- Li₂CdBr₄ [No. 111]: PBEsol hole conductivity effective mass (directional harmonic mean) 1.044 m_0, Hill-averaged shear modulus GH 5.45 GPa, VRH Young's modulus 14.40 GPa, C11 16.92 GPa, C12 9.93 GPa
- Sr4SbPBr2 [I-4m2]: optB88-vdW hole conductivity effective mass (directional harmonic mean) 0.546 m_0, Hill-averaged shear modulus GH 19.73 GPa, VRH Young's modulus 48.76 GPa, highest Γ-point phonon frequency of the simulation cell 255.1 1/cm, ΔH_mix relative to Sr₂SbBr (I41/amd) and Sr₂PBr (I41/amd) 14.06 meV/atom, νH 0.235